First-principles data

MgNb₂B₆ (space group P6/mmm, hexagonal); HSEsol; D(E) averaged from about 0.2 eV below to about 0.2 eV above EF: 0.133 states/eV per atom; Hill shear modulus: 257.6 GPa; Young's modulus (Voigt–Reuss–Hill average): 585.1 GPa; c11: 653.5 GPa; c12: 78.29 GPa; c13: 113.4 GPa
MgAuAl (space group Cmcm, orthorhombic); optB88-vdW; D(E) averaged from about 0.2 eV below to about 0.2 eV above EF: 0.280 states/eV per atom
CdSnZn₂Te₄ (space group C2/m, monoclinic); HISS; D(E) averaged from about 0.2 eV below to about 0.2 eV above EF: 0.106 states/eV per atom
Zr₂HfC₃ (space group Immm, orthorhombic); HSE06; D(E) averaged from about 0.2 eV below to about 0.2 eV above EF: 0.101 states/eV per atom
Fe₄Ir (space group I4/m, tetragonal), uniaxial [110] strain of +3%, laterally clamped; HSE06; D(E) averaged from about 0.2 eV below to about 0.2 eV above EF: 0.359 states/eV per atom; spin polarisation near the Fermi level: -36.44 %; largest local spin magnetic moment μ_spin: 3.248 Bohr magnetons; energy relative to the unstrained structure: 8.666 meV atom⁻¹; longitudinal stress in uniaxial tension (+) or compression (−): 6.968 GPa
WRu₃ (space group P6₃/mmc, hexagonal), lattice fixed to that of TaRu₃; LDA (VWN); D(E) averaged from about 0.2 eV below to about 0.2 eV above EF: 1.062 states/eV per atom
CoNiAgIr (space group Pmm2, orthorhombic), uniaxially strained by +1% along [010]; MS-PBEl; D(E) averaged from about 0.2 eV below to about 0.2 eV above EF: 0.864 states/eV per atom; average vF: 3.248 10⁵ m/s; spin polarisation near the Fermi level: -35.47 %; largest local spin magnetic moment μ_spin: 2.063 Bohr magnetons; energy relative to the unstrained structure: 0.620 meV atom⁻¹; longitudinal stress in uniaxial tension (+) or compression (−): 1.937 GPa
Au₂Cu₃ (space group I4/mmm, tetragonal); optB88-vdW; D(E) averaged from about 0.2 eV below to about 0.2 eV above EF: 0.291 states/eV per atom